compound  system  method  remark  segregation energy from the fifth atomic layer to the fourth atomic layer (negative if favourable) [eV]
clean AlN(11-20) surface  neutral Si atom on Al's site, 1.07 nm² cell  RPBE//r2SCAN+rVV10  r2SCAN+rVV10 missed its lab check; includes a rearrangement of the surface; the reference has a trapped carrier, so it depends on that one's depth  -0.20